[r2SCAN+rVV10] CuC10O2N2H8S2 (space group P-1): stiffness matrix element C11 = 16.7 GPa, stiffness matrix element C12 = 8.7 GPa, stiffness matrix element C13 = 12.1 GPa, stiffness matrix element C22 = 30.6 GPa, stiffness matrix element C23 = 10.1 GPa, stiffness matrix element C33 = 23.6 GPa
[r2SCAN+U] SrMnF4 (space group I41/a) (remark: elastically unstable): stiffness matrix element C16 = -40.1 GPa
[r2SCAN+U+rVV10] ClOV (space group Pmmn, #59): stiffness matrix element C11 = 145 GPa, stiffness matrix element C12 = 43.7 GPa, stiffness matrix element C13 = 16.3 GPa, stiffness matrix element C22 = 187 GPa, stiffness matrix element C23 = 17.6 GPa, stiffness matrix element C33 = 34.0 GPa
[r2SCAN+rVV10] C18H42O2OsP2 (space group P-1, #2): stiffness matrix element C11 = 19.6 GPa, stiffness matrix element C12 = 6.2 GPa, stiffness matrix element C13 = 5.8 GPa, stiffness matrix element C22 = 20.5 GPa, stiffness matrix element C23 = 13.7 GPa, stiffness matrix element C33 = 22.8 GPa
[r2SCAN] LaO3Y (space group C2, #5): stiffness matrix element C46 = 0.3 GPa
[r2SCAN] GeInO3 (space group C2/c, #15): stiffness matrix element C46 = -9.7 GPa
[r2SCAN] Au4CaLaMg2 (space group R-3m, #166): stiffness matrix element C11 = 114 GPa, stiffness matrix element C12 = 52.6 GPa, stiffness matrix element C13 = 44.0 GPa, stiffness matrix element C33 = 61.4 GPa, stiffness matrix element C44 = 25.6 GPa, stiffness matrix element C14 = -2.6 GPa
[r2SCAN+rVV10] ordered In0.25Ga0.75As (space group P-43m, #215): stiffness matrix element C11 = 108 GPa, stiffness matrix element C12 = 51.4 GPa, stiffness matrix element C44 = 52.6 GPa
[r2SCAN] Fe2Ge2Sc (space group I4/mmm, #139): stiffness matrix element C11 = 161 GPa, stiffness matrix element C12 = 108 GPa, stiffness matrix element C13 = 81.7 GPa, stiffness matrix element C33 = 218 GPa, stiffness matrix element C44 = 56.6 GPa, stiffness matrix element C66 = 85.1 GPa
[r2SCAN] As3InRh4 (space group Imm2, #44): stiffness matrix element C44 = 88.2 GPa, stiffness matrix element C55 = 67.2 GPa, stiffness matrix element C66 = 77.7 GPa
[r2SCAN] In2IrMg4Pd (space group P-6m2, #187): stiffness matrix element C11 = 149 GPa, stiffness matrix element C12 = 98.6 GPa, stiffness matrix element C13 = 38.8 GPa, stiffness matrix element C33 = 126 GPa, stiffness matrix element C44 = 22.0 GPa
[r2SCAN] C5Hf6O (space group C2/m, #12): stiffness matrix element C44 = 194 GPa, stiffness matrix element C55 = 197 GPa, stiffness matrix element C66 = 190 GPa, stiffness matrix element C15 = -6.3 GPa, stiffness matrix element C25 = 11.0 GPa, stiffness matrix element C35 = 2.2 GPa
[r2SCAN] GeHf2N (space group P63/mmc, #194): stiffness matrix element C11 = 261 GPa, stiffness matrix element C12 = 117 GPa, stiffness matrix element C13 = 147 GPa, stiffness matrix element C33 = 293 GPa, stiffness matrix element C44 = 131 GPa
[r2SCAN] CrCuSe3Sr (space group P21/m, #11): stiffness matrix element C46 = -1.0 GPa
[r2SCAN] Be3(AsO4)2·2H2O (space group C2/c): stiffness matrix element C46 = -1.6 GPa
[r2SCAN+rVV10] C12H8N2NaO8P (space group P-1, #2): stiffness matrix element C44 = 6.1 GPa, stiffness matrix element C55 = 4.4 GPa, stiffness matrix element C66 = 4.8 GPa, stiffness matrix element C14 = 1.8 GPa, stiffness matrix element C15 = -0.3 GPa, stiffness matrix element C16 = -1.0 GPa
[r2SCAN] Cl2CuO6Se2Sr2 (space group P21/c, #14): stiffness matrix element C44 = 28.8 GPa, stiffness matrix element C55 = 25.5 GPa, stiffness matrix element C66 = 33.7 GPa, stiffness matrix element C15 = -7.6 GPa, stiffness matrix element C25 = 5.6 GPa, stiffness matrix element C35 = 3.0 GPa
[r2SCAN] La2O12S3 (space group C2/c, #15): stiffness matrix element C44 = 15.8 GPa, stiffness matrix element C55 = 31.0 GPa, stiffness matrix element C66 = 22.8 GPa, stiffness matrix element C15 = 3.7 GPa, stiffness matrix element C25 = 5.8 GPa, stiffness matrix element C35 = -10.1 GPa
[r2SCAN+rVV10] C14H10BrNS (space group P-1, #2): stiffness matrix element C44 = 7.1 GPa, stiffness matrix element C55 = 8.6 GPa, stiffness matrix element C66 = 6.5 GPa, stiffness matrix element C14 = -0.3 GPa, stiffness matrix element C15 = -1.1 GPa, stiffness matrix element C16 = 1.2 GPa
[r2SCAN+rVV10] RbSbSe2 (space group P-1, #2): stiffness matrix element C11 = 31.5 GPa, stiffness matrix element C12 = 11.6 GPa, stiffness matrix element C13 = 9.6 GPa, stiffness matrix element C22 = 34.3 GPa, stiffness matrix element C23 = 6.9 GPa, stiffness matrix element C33 = 53.9 GPa
[r2SCAN] type III GdKO12P4: stiffness matrix element C44 = 30.6 GPa, stiffness matrix element C55 = 52.8 GPa, stiffness matrix element C66 = 42.1 GPa, stiffness matrix element C15 = -7.9 GPa, stiffness matrix element C25 = -12.5 GPa, stiffness matrix element C35 = 1.7 GPa
[r2SCAN] Mg2N6Nb3Sc (space group C2/m, #12): stiffness matrix element C44 = 116 GPa, stiffness matrix element C55 = 142 GPa, stiffness matrix element C66 = 168 GPa, stiffness matrix element C15 = -34.9 GPa, stiffness matrix element C25 = 29.9 GPa, stiffness matrix element C35 = -2.5 GPa
[r2SCAN] AgAuBa (space group P-6m2, #187): stiffness matrix element C11 = 82.9 GPa, stiffness matrix element C12 = 51.9 GPa, stiffness matrix element C13 = 28.3 GPa, stiffness matrix element C33 = 47.2 GPa, stiffness matrix element C44 = 20.2 GPa
[r2SCAN] Ba6OS15Ti5 (space group C2221, #20): stiffness matrix element C11 = 92.5 GPa, stiffness matrix element C12 = 31.6 GPa, stiffness matrix element C13 = 26.5 GPa, stiffness matrix element C22 = 99.5 GPa, stiffness matrix element C23 = 37.1 GPa, stiffness matrix element C33 = 81.0 GPa